Calculated properties

Calculations on the (211) face of Nd3Au3Bi4 (space group I-43d, cubic) (Bi-terminated, with Nd beneath) with r2SCAN+rVV10 yield a work function of 3.92 eV.
Calculations on the (110) face of spinel CuZr2S4 (terminated by ZrS1.5 (out of ZrS2), with CuZrS2 beneath) with r²SCAN yield a work function of 3.97 eV.
With r²SCAN, we obtain for the (101) face of FePd2 (space group I4/mmm, tetragonal) (Pd-terminated, with Pd beneath) a work function of 4.53 eV.
With r²SCAN, we obtain for the (113) face of TiNb4 (space group Fmmm, orthorhombic) (Nb-terminated, with Nb and Ti beneath) a work function of 4.16 eV.
With r²SCAN, we obtain for the (101) face of Sc3MgIn4 (space group I4/mmm, tetragonal) (terminated by a half-occupied layer of Mg, with In beneath) a work function of 3.84 eV.
Calculations on the (10-11) face of Sc9Ga3O2 (space group P-3m1, trigonal) (Sc3Ga3-terminated, with Sc6O2 beneath) with r²SCAN yield a work function of 3.07 eV.
With r²SCAN, we obtain for the (001) surface of Zr5Si2Te (space group I4/mcm) (ending in half a plane of Te over 2 Zr) a work function of 3.64 eV.
Calculations on the (102) face of NiSi3P2 (space group P1, triclinic) (Si-terminated, with 2 P beneath) with r²SCAN yield a work function of 5.32 eV.
Calculations on the (100) face of Y3Ir2Ge3 (space group Cmcm, orthorhombic) (Y3Ir2Ge3-terminated, with Y3Ir2Ge3 beneath) with r²SCAN yield a work function of 4.12 eV.
Calculations on the (10-12) face of DyAgPb (space group P6_3mc, hexagonal) (Ag-terminated, with Pb beneath) with r²SCAN yield a work function of 3.84 eV.
Calculations on the (0001) face of ScCo6Ge4 (space group P-6m2, hexagonal) (ScCo3Ge-terminated, with Co3Ge3 beneath) with r²SCAN yield a work function of 4.11 eV.
With r²SCAN, we obtain for the (001) face of Nb2Ir2InSb (space group I-42d, tetragonal) (terminated by a half-occupied layer of Ir, with Nb2InSb beneath) a work function of 4.14 eV.
With r²SCAN, we obtain for the (101) face of SrAu2Ge2 (space group I4/mmm, tetragonal) (Au-terminated, with Ge beneath) a work function of 4.79 eV.
With r²SCAN, we obtain for the (100) surface of Sc3GaN (space group Pm-3m) (ending in ScGa over Sc2N) a work function of 3.26 eV.
Calculations on the (110) surface of Ba8PdO2 (space group C2/m) (ending in Ba over Ba and O) with r2SCAN+rVV10 yield a work function of 2.48 eV.
Calculations on the (010) face of Sc4S3 (space group Cmmm, orthorhombic) (Sc2S-terminated, with Sc2S2 beneath) with r²SCAN yield a work function of 2.94 eV.
With r²SCAN, we obtain for the (10-10) face of La2RhAl3 (space group P6_3/mmc, hexagonal) (terminated by 2 La, with Al beneath) a work function of 2.69 eV.
Calculations on the (20-1) face of Ta2PdSe6 (space group C2/m, monoclinic) (Se-terminated, with 2 Se beneath) with r2SCAN+rVV10 yield a work function of 5.25 eV.
Calculations on the (010) face of KV4O10 (space group Cmcm, orthorhombic) (terminated by 2 O, with KO2 beneath) with r²SCAN yield a work function of 6.10 eV.
With r²SCAN, we obtain for the (101) face of Mg4In2N (space group I4_1/amd, tetragonal) (Mg-terminated, with MgN, Mg and In beneath) a work function of 3.41 eV.
With r²SCAN, we obtain for the (110) surface of GdAl (space group Pbcm) (ending in Gd over Gd and Gd) a work function of 3.15 eV.
With r²SCAN, we obtain for the (110) face of Mn3AlC (space group Pm-3m, cubic) (MnAlC-terminated, with 2 Mn beneath) a work function of 4.39 eV.
Calculations on the (111) surface of Mn3Si (space group Fm-3m) (ending in Mn over Si) with r²SCAN yield a work function of 2.75 eV.
With r²SCAN, we obtain for the (001) face of Fe5CoGe6 (space group P2/m, monoclinic) (terminated by a half-occupied layer of FeGe, with Ge and 2 Fe beneath) a work function of 4.54 eV.